{"formula": "SiC", "sg": "I-4m2", "case": "Si-site B, 6.25% B doping, +1% biaxial strain in the (001) plane", "xc": "GGA-PBE", "length of lattice vector a [Å]": 3.133, "c-axis lattice parameter [Å]": 4.298, "doped-site bond distance d_avg, averaged over the 4 nearest neighbours [Å]": 1.767, "change in average atomic volume [%]": -1.346}
{"formula": "magnesium scandium boride (MgScB4)", "sg": "Immm", "xc": "GGA-PBE", "formation energy per atom [eV/atom]": -0.48}